H-phase AlCTi2, Fuchs–Sondheimer p = 0, no grain-boundary scattering, averaged over orientations by PBEsol + a Boltzmann size-effect model (remark: not checked against measurements; its bulk resistivity comes from a calculation that missed its lab check) => square-wire resistivity at 295 K (5 nm wide) 75.0 μΩ cm, square-wire resistivity at 295 K (10 nm wide) 45.4 μΩ cm, square-wire resistivity at 295 K (20 nm wide) 30.4 μΩ cm, square-wire resistivity at 295 K (50 nm wide) 21.6 μΩ cm
2H AlCu3 martensite, (111)-oriented top face, current direction [10-1], single-crystalline, specularity p = 0, a axis shorter than b by r²SCAN + a Boltzmann size-effect model (remark: not checked against measurements; its bulk resistivity comes from a calculation that missed its lab check) => square-wire resistivity at 295 K (5 nm wide) 19.7 μΩ cm, square-wire resistivity at 295 K (10 nm wide) 11.9 μΩ cm, square-wire resistivity at 295 K (20 nm wide) 8.03 μΩ cm
orthorhombic BW, single-crystalline, (001) top surface, in-plane current with I ⟂ [100], specularity parameter p = 0 at all surfaces by r²SCAN + a Boltzmann size-effect model (remark: not checked against measurements; its bulk resistivity comes from a calculation that missed its lab check) => square-wire resistivity at 295 K (5 nm wide) 28.0 μΩ cm, square-wire resistivity at 295 K (10 nm wide) 19.8 μΩ cm, square-wire resistivity at 295 K (20 nm wide) 15.8 μΩ cm
C15 Cu2Mg, single-crystalline, (001) top surface, in-plane current with I ⟂ [110], specularity parameter p = 0 at all surfaces by r²SCAN + a Boltzmann size-effect model (remark: not checked against measurements; its bulk resistivity comes from a calculation that missed its lab check) => square-wire resistivity at 295 K (5 nm wide) 16.1 μΩ cm, square-wire resistivity at 295 K (10 nm wide) 10.6 μΩ cm, square-wire resistivity at 295 K (20 nm wide) 7.71 μΩ cm
CaCu5-type Cu5Y, single-crystalline, (0001) top surface, in-plane current with I ⟂ [11-20], specularity parameter p = 0 at all surfaces by r²SCAN + a Boltzmann size-effect model (remark: not checked against measurements; its bulk resistivity comes from a calculation that missed its lab check) => square-wire resistivity at 295 K (5 nm wide) 40.3 μΩ cm, square-wire resistivity at 295 K (10 nm wide) 25.7 μΩ cm, square-wire resistivity at 295 K (20 nm wide) 18.4 μΩ cm
NbPd2 (space group Immm), (011) top surface, current in that plane and perpendicular to [100], single crystal with fully diffuse surfaces by r²SCAN + a Boltzmann size-effect model (remark: not checked against measurements; its bulk resistivity comes from a calculation that missed its lab check) => square-wire resistivity at 295 K (5 nm wide) 47.1 μΩ cm, square-wire resistivity at 295 K (10 nm wide) 32.8 μΩ cm, square-wire resistivity at 295 K (20 nm wide) 25.5 μΩ cm
tetragonal LaPd2Si2 (space group I4/mmm, #139), Fuchs–Sondheimer p = 0, no grain-boundary scattering, averaged over orientations by RPBE + a Boltzmann size-effect model (remark: not checked against measurements; its bulk resistivity comes from a calculation that missed its lab check) => square-wire resistivity at 295 K (5 nm wide) 49.3 μΩ cm, square-wire resistivity at 295 K (10 nm wide) 35.3 μΩ cm, square-wire resistivity at 295 K (20 nm wide) 28.2 μΩ cm, square-wire resistivity at 295 K (50 nm wide) 24.1 μΩ cm
hexagonal LiPd (space group P-6m2, #187), Fuchs–Sondheimer p = 0, no grain-boundary scattering, averaged over orientations by r²SCAN + SOC + a Boltzmann size-effect model (remark: not checked against measurements; its bulk resistivity comes from a calculation that missed its lab check) => square-wire resistivity at 295 K (5 nm wide) 42.0 μΩ cm, square-wire resistivity at 295 K (10 nm wide) 23.4 μΩ cm, square-wire resistivity at 295 K (20 nm wide) 13.9 μΩ cm, square-wire resistivity at 295 K (50 nm wide) 8.17 μΩ cm
cubic Cu2LiSi (space group Fm-3m, #225), J ∥ [110] on (001), single crystal, Fuchs-Sondheimer-type diffuse surfaces with p = 0 by r²SCAN + a Boltzmann size-effect model (remark: not checked against measurements; its bulk resistivity comes from a calculation that missed its lab check) => square-wire resistivity at 295 K (5 nm wide) 24.3 μΩ cm, square-wire resistivity at 295 K (10 nm wide) 14.8 μΩ cm, square-wire resistivity at 295 K (20 nm wide) 9.87 μΩ cm
ε-Cu3Sn (space group Pmmn, #59), (011) top surface, in-plane current perpendicular to [100], single crystal, fully diffuse surfaces, setting with a < b by r²SCAN + a Boltzmann size-effect model (remark: not checked against measurements; its bulk resistivity comes from a calculation that missed its lab check) => square-wire resistivity at 295 K (5 nm wide) 23.4 μΩ cm, square-wire resistivity at 295 K (10 nm wide) 15.1 μΩ cm, square-wire resistivity at 295 K (20 nm wide) 10.8 μΩ cm
Mg2Ni3Si Laves phase, Fuchs–Sondheimer p = 0, no grain-boundary scattering, averaged over orientations by RPBE + a Boltzmann size-effect model (remark: not checked against measurements; its bulk resistivity comes from a calculation that missed its lab check) => square-wire resistivity at 295 K (5 nm wide) 72.4 μΩ cm, square-wire resistivity at 295 K (10 nm wide) 46.3 μΩ cm, square-wire resistivity at 295 K (20 nm wide) 32.8 μΩ cm, square-wire resistivity at 295 K (50 nm wide) 24.8 μΩ cm
hexagonal Au2GaMg (space group P63/mmc, #194), single-crystalline, (11-20) top surface, in-plane current with I ⟂ [1-100], specularity parameter p = 0 at all surfaces by r²SCAN + a Boltzmann size-effect model (remark: not checked against measurements; its bulk resistivity comes from a calculation that missed its lab check) => square-wire resistivity at 295 K (5 nm wide) 61.2 μΩ cm, square-wire resistivity at 295 K (10 nm wide) 42.8 μΩ cm, square-wire resistivity at 295 K (20 nm wide) 31.9 μΩ cm
orthorhombic Au3Zr (space group Pmmn, #59), (111)-oriented top face, current direction [10-1], single-crystalline, specularity p = 0, a axis shorter than b by r²SCAN + a Boltzmann size-effect model (remark: not checked against measurements; its bulk resistivity comes from a calculation that missed its lab check) => square-wire resistivity at 295 K (5 nm wide) 83.4 μΩ cm, square-wire resistivity at 295 K (10 nm wide) 59.1 μΩ cm, square-wire resistivity at 295 K (20 nm wide) 47.5 μΩ cm
B2 ScAg (space group Pm-3m), averaged over orientations, single crystal with fully diffuse surfaces by PBEsol + a Boltzmann size-effect model (remark: not checked against measurements; its bulk resistivity comes from a calculation that missed its lab check) => square-wire resistivity at 295 K (5 nm wide) 41.4 μΩ cm, square-wire resistivity at 295 K (10 nm wide) 30.7 μΩ cm, square-wire resistivity at 295 K (20 nm wide) 25.6 μΩ cm, square-wire resistivity at 295 K (50 nm wide) 22.8 μΩ cm
L12 Rh3Ta, single-crystalline, (001) top surface, in-plane current with I ⟂ [100], specularity parameter p = 0 at all surfaces by r²SCAN + a Boltzmann size-effect model (remark: not checked against measurements; its bulk resistivity comes from a calculation that missed its lab check) => square-wire resistivity at 295 K (5 nm wide) 27.4 μΩ cm, square-wire resistivity at 295 K (10 nm wide) 17.9 μΩ cm, square-wire resistivity at 295 K (20 nm wide) 13.0 μΩ cm
orthorhombic Pd2Ta (space group Immm, #71), single-crystalline, (110) top surface, in-plane current with I ⟂ [1-10], specularity parameter p = 0 at all surfaces by r²SCAN + a Boltzmann size-effect model (remark: not checked against measurements; its bulk resistivity comes from a calculation that missed its lab check) => square-wire resistivity at 295 K (5 nm wide) 74.8 μΩ cm, square-wire resistivity at 295 K (10 nm wide) 53.6 μΩ cm, square-wire resistivity at 295 K (20 nm wide) 42.0 μΩ cm
Heusler GaNi2Sc, J ∥ [10-1] on (111), single crystal, Fuchs-Sondheimer-type diffuse surfaces with p = 0 by r²SCAN + a Boltzmann size-effect model (remark: not checked against measurements; its bulk resistivity comes from a calculation that missed its lab check) => square-wire resistivity at 295 K (5 nm wide) 42.5 μΩ cm, square-wire resistivity at 295 K (10 nm wide) 31.6 μΩ cm, square-wire resistivity at 295 K (20 nm wide) 26.4 μΩ cm
hexagonal LiPt (space group P-6m2, #187), single-crystalline, (11-20) top surface, in-plane current with I ⟂ [0001], specularity parameter p = 0 at all surfaces by r²SCAN + a Boltzmann size-effect model (remark: not checked against measurements; its bulk resistivity comes from a calculation that missed its lab check) => square-wire resistivity at 295 K (5 nm wide) 15.1 μΩ cm, square-wire resistivity at 295 K (10 nm wide) 9.14 μΩ cm, square-wire resistivity at 295 K (20 nm wide) 6.10 μΩ cm
L12 Rh3V, single-crystalline, (111) top surface, in-plane current with I ⟂ [10-1], specularity parameter p = 0 at all surfaces by r²SCAN + a Boltzmann size-effect model (remark: not checked against measurements; its bulk resistivity comes from a calculation that missed its lab check) => square-wire resistivity at 295 K (5 nm wide) 27.8 μΩ cm, square-wire resistivity at 295 K (10 nm wide) 19.1 μΩ cm, square-wire resistivity at 295 K (20 nm wide) 14.6 μΩ cm
L21 MgNi2Sn, Fuchs–Sondheimer p = 0, no grain-boundary scattering, averaged over orientations by r²SCAN + a Boltzmann size-effect model (remark: not checked against measurements; its bulk resistivity comes from a calculation that missed its lab check) => square-wire resistivity at 295 K (5 nm wide) 26.1 μΩ cm, square-wire resistivity at 295 K (10 nm wide) 17.6 μΩ cm, square-wire resistivity at 295 K (20 nm wide) 13.1 μΩ cm, square-wire resistivity at 295 K (50 nm wide) 10.3 μΩ cm
orthorhombic Al3Ni5 (space group Cmmm, #65), (100) top surface, in-plane current perpendicular to [001], single crystal, fully diffuse surfaces, setting with a < b by r²SCAN + a Boltzmann size-effect model (remark: not checked against measurements; its bulk resistivity comes from a calculation that missed its lab check) => square-wire resistivity at 295 K (5 nm wide) 63.1 μΩ cm, square-wire resistivity at 295 K (10 nm wide) 40.4 μΩ cm, square-wire resistivity at 295 K (20 nm wide) 29.0 μΩ cm
A15 GeMo3, Fuchs–Sondheimer p = 0, no grain-boundary scattering, averaged over orientations by r²SCAN + a Boltzmann size-effect model (remark: not checked against measurements; its bulk resistivity comes from a calculation that missed its lab check) => square-wire resistivity at 295 K (5 nm wide) 33.0 μΩ cm, square-wire resistivity at 295 K (10 nm wide) 23.7 μΩ cm, square-wire resistivity at 295 K (20 nm wide) 19.2 μΩ cm, square-wire resistivity at 295 K (50 nm wide) 16.6 μΩ cm
MgPd5P (space group P4/mmm), averaged over orientations, single crystal with fully diffuse surfaces by r²SCAN + SOC + a Boltzmann size-effect model (remark: not checked against measurements; its bulk resistivity comes from a calculation that missed its lab check) => square-wire resistivity at 295 K (5 nm wide) 51.9 μΩ cm, square-wire resistivity at 295 K (10 nm wide) 31.7 μΩ cm, square-wire resistivity at 295 K (20 nm wide) 21.3 μΩ cm, square-wire resistivity at 295 K (50 nm wide) 15.2 μΩ cm
D022 Al3Nb (space group I4/mmm, #139), single-crystalline D0_22 phase, (111) top surface, in-plane current with I ⟂ [1-10], specularity parameter p = 0 at all surfaces by r²SCAN + a Boltzmann size-effect model (remark: not checked against measurements; its bulk resistivity comes from a calculation that missed its lab check) => square-wire resistivity at 295 K (5 nm wide) 135 μΩ cm, square-wire resistivity at 295 K (10 nm wide) 83.4 μΩ cm, square-wire resistivity at 295 K (20 nm wide) 55.0 μΩ cm
cubic Mg (space group Im-3m, #229), J ∥ [1-11] on (110), single crystal, Fuchs-Sondheimer-type diffuse surfaces with p = 0 by r²SCAN + a Boltzmann size-effect model (remark: not checked against measurements; the phonons aren't converged; the lattice has imaginary phonons at 295 K in one or more functionals) => square-wire resistivity at 295 K (5 nm wide) 22.8 μΩ cm, square-wire resistivity at 295 K (10 nm wide) 14.5 μΩ cm, square-wire resistivity at 295 K (20 nm wide) 10.2 μΩ cm
Li2PtIn (space group F-43m), averaged over orientations, single crystal with fully diffuse surfaces by RPBE + a Boltzmann size-effect model (remark: not checked against measurements; its bulk resistivity comes from a calculation that missed its lab check) => square-wire resistivity at 295 K (5 nm wide) 29.6 μΩ cm, square-wire resistivity at 295 K (10 nm wide) 19.9 μΩ cm, square-wire resistivity at 295 K (20 nm wide) 15.0 μΩ cm, square-wire resistivity at 295 K (50 nm wide) 12.2 μΩ cm
alpha-ThSi2-type LaSi2, Fuchs–Sondheimer p = 0, no grain-boundary scattering, averaged over orientations by r²SCAN + SOC + a Boltzmann size-effect model (remark: not checked against measurements; its bulk resistivity comes from a calculation that missed its lab check) => square-wire resistivity at 295 K (5 nm wide) 51.9 μΩ cm, square-wire resistivity at 295 K (10 nm wide) 37.1 μΩ cm, square-wire resistivity at 295 K (20 nm wide) 29.7 μΩ cm, square-wire resistivity at 295 K (50 nm wide) 25.5 μΩ cm
half-Heusler MgPtSb (space group F-43m), averaged over orientations, single crystal with fully diffuse surfaces by RPBE + a Boltzmann size-effect model (remark: not checked against measurements; its bulk resistivity comes from a calculation that missed its lab check) => square-wire resistivity at 295 K (5 nm wide) 39.5 μΩ cm, square-wire resistivity at 295 K (10 nm wide) 27.1 μΩ cm, square-wire resistivity at 295 K (20 nm wide) 20.8 μΩ cm, square-wire resistivity at 295 K (50 nm wide) 17.3 μΩ cm
tetragonal CaCu2Si2 (space group I4/mmm, #139), J ∥ [100] on (001), single crystal, Fuchs-Sondheimer-type diffuse surfaces with p = 0 by r²SCAN + a Boltzmann size-effect model (remark: not checked against measurements; its bulk resistivity comes from a calculation that missed its lab check) => square-wire resistivity at 295 K (5 nm wide) 39.9 μΩ cm, square-wire resistivity at 295 K (10 nm wide) 24.3 μΩ cm, square-wire resistivity at 295 K (20 nm wide) 16.5 μΩ cm
cubic Ag2AlLi (space group Fm-3m, #225), single-crystalline, (001) top surface, in-plane current with I ⟂ [110], specularity parameter p = 0 at all surfaces by r²SCAN + a Boltzmann size-effect model (remark: not checked against measurements; its bulk resistivity comes from a calculation that missed its lab check) => square-wire resistivity at 295 K (5 nm wide) 23.1 μΩ cm, square-wire resistivity at 295 K (10 nm wide) 13.8 μΩ cm, square-wire resistivity at 295 K (20 nm wide) 9.09 μΩ cm
cubic LiNi2Si (space group Fm-3m, #225), single-crystalline, (001) top surface, in-plane current with I ⟂ [110], specularity parameter p = 0 at all surfaces by r²SCAN + a Boltzmann size-effect model (remark: not checked against measurements; its bulk resistivity comes from a calculation that missed its lab check) => square-wire resistivity at 295 K (5 nm wide) 20.7 μΩ cm, square-wire resistivity at 295 K (10 nm wide) 13.6 μΩ cm, square-wire resistivity at 295 K (20 nm wide) 9.95 μΩ cm
orthorhombic GeMgNi (space group Pnma, #62), J ∥ [010] on (100), single crystal, Fuchs-Sondheimer-type diffuse surfaces with p = 0 by r²SCAN + a Boltzmann size-effect model (remark: not checked against measurements; its bulk resistivity comes from a calculation that missed its lab check) => square-wire resistivity at 295 K (5 nm wide) 30.3 μΩ cm, square-wire resistivity at 295 K (10 nm wide) 21.4 μΩ cm, square-wire resistivity at 295 K (20 nm wide) 16.9 μΩ cm